Simulation summary

Formula  Symmetry  System  Theory  Remark  Result
NbP  I41md  free-standing 0.67 nm thick (100) film, 4 atomic layers, with 2.6 F atoms/nm² adsorbed in an ordered layer on the top face, 300 K, current along [010]  PBEsol + non-self-consistent spin-orbit coupling on rescaled r2SCAN geometries  not checked against measurements  ballistic conductance per width 3.33 G₀/nm; ballistic conductance per cross-sectional area 0.388 ×10¹⁵ S/m²; ratio to the bulk's ballistic conductance per area 6.67; ratio to the bulk's conductivity (at the same constant relaxation time) 3.64; ratio to the clean film's ballistic conductance (along the same crystal direction) 0.818
β-Si3N4(0001) surface with 6.0 OH and 6.0 NH groups per nm²  -  C atom (in C10H31N5Ta, which has no bond to the surface; bonded to 3 H and N; one of 10 alike) of reacted Ta(NMe2)5 (turned into C10H31N5Ta (with H from the slab, with no bond to the surface)), surface concentration Γ = 0.67 nm⁻²  HSE06 ΔSCF on r2SCAN+rVV10 geometries  not checked against measurements; the surface is metastable, as it has a lower form; other products may be lower  core-level C 1s binding-energy shift (relative to C bonded to 3 H and N in gaseous Ta(NMe2)5) 1.23 eV
cubic boron monoarsenide  #216  S dopant on an As site, uncharged, spin moment 1 μB per defect, 1e20 defects per cm³  HSE06 (partly with r2SCAN force constants) + T-matrix and Boltzmann transport  the same calculation in r2SCAN missed its lab check; leaves out scattering by the defect's spin or reorientation; from a small supercell, whose images affect the defect strongly; the force constants are rough  mean phonon-defect scattering rate from the mass change alone (1.5 THz) 0.067 ns⁻¹; mean phonon-defect scattering rate from the mass change alone (2 THz) 0.21 ns⁻¹; mean phonon-defect scattering rate from the mass change alone (3 THz) 1.1 ns⁻¹; mean phonon-defect scattering rate from the mass change alone (4 THz) 4.1 ns⁻¹; mean phonon-defect scattering rate from the mass change alone (6 THz) 29 ns⁻¹; mean phonon-defect scattering rate from the mass change alone (8 THz) 51 ns⁻¹
gas-phase insertion reaction of GeH2 with TaCl5 giving Ta(GeH2Cl)Cl4  -  -  PBE0-D3(BJ)//ωB97X-D3(BJ)  the same calculation in ωB97M-V missed its lab check on transition metals' reaction enthalpies; the bond is only partly broken in the product  reaction enthalpy at 298 K -155.3 kJ/mol
interstitial H near the interface of HfO2 on Ge(001)  -  1.4 Å into the amorphous HfO2 from interface 2, the lower (001) face of Ge against HfO2, bonded to 1 O at charge +1, bonded to 2 Hf at charge -1, Fermi level at the VBM of Ge, against H2 molecules  HISS  one site in one model; not checked against measurements  formation energy (charge +1) -1.80 eV
Ge(110), with one H on each top Ge atom, after replacing 8.8 H per nm² by Br  -  1.36 nm² cell  r2SCAN+rVV10  a rebuilt layer, which a real surface needn't reach  number of broken back bonds in the cell 3
clean Mo(110)  -  Mo atom (bonded to 6 C, and to 4 Mo of the surface) of intact adsorbed Mo(C6H6)2, surface concentration Γ = 0.89 nm⁻²  RPBE ΔSCF on r2SCAN+rVV10 geometries  its lab check passed, but had no case like this; partly dissociated, with a bond stretched by over 18%; less sure for a transition metal in a compound  core-level Mo 3d5/2 binding energy (from the Fermi level, calibrated to one measured line) 227.53 eV; core-level Mo 3d5/2 binding-energy shift (relative to the substrate's own line) -0.37 eV
CH3 adsorbed on Co/Si-terminated CoSi(100) precovered with 6.8 N per nm²  -  1.17 nm² cell  rev-vdW-DF2  the surface itself rearranges; the layer rearranges into a higher form than its reference, and a lower one may exist; the layer has a lower arrangement that the search missed; may include a further rebuilding of the surface  shortest bond from adsorbate C to surface Si 1.86 Å; C-H bond length within the adsorbate 1.10 Å